Simulation summary

Rb₂HgAsBr₆ (space group No. 225)
functional: r²SCAN+rVV10
spin polarisation of the current, negative for the minority spin: 0.00 %
root-mean-square Fermi velocity: 7.38 10⁵ m/s
lowest plasma frequency of any direction: 2.80 eV
resistivity times mean free path: 47.6 10⁻¹⁶ Ω m²
resistivity times mean free path, along the best axis: 47.6 10⁻¹⁶ Ω m²
resistivity times mean free path, along the worst axis: 47.6 10⁻¹⁶ Ω m²